Calculated properties

crystal & symmetry & case & functional & change in volume [%] \\
\hline
Al2PAs & R3m & at 2 GPa & PBE & -2.512 \\
ordered Ba$_{0.5}$Ca$_{0.5}$WO$_{4}$ & #82 & under 10 GPa & r2SCAN & -10.43 \\
TaNb$_{6}$N$_{7}$ & #148 & under 9 GPa & r2SCAN & -2.693 \\
Pb$_{2}$Ti$_{2}$P$_{3}$Cl$_{3}$ & #187 & under 1 GPa & PBE & -2.201 \\
Cd$_{4}$SnS$_{3}$Te$_{2}$ & #107 & under 1.5 GPa & r2SCAN & -2.681 \\
AgCu$_{2}$Al & #156 & under 7.5 GPa & PBEsol & -4.764 \\
ZrAgZnC2 & I-4m2 & at 1.5 GPa & PBE & -1.567 \\
ordered Hf$_{0.5}$Ti$_{0.5}$Sn$_{0.5}$Si$_{0.5}$O$_{4}$ & #119 & under 16 GPa & PBEsol & -6.335 \\
ordered In$_{0.6}$Ga$_{0.4}$P$_{0.4}$As$_{0.6}$ & #160 & under 2 GPa & r2SCAN & -2.793 \\
AgBiO2 & P4mm & at 6 GPa & PBEsol & -7.804 \\
ordered InGa$_{0.5}$Al$_{0.5}$S$_{3}$ & #187 & under 1 GPa & PBEsol & -1.141 \\
Si3C2Ge & P3m1 & at 5 GPa & PBEsol & -3.348 \\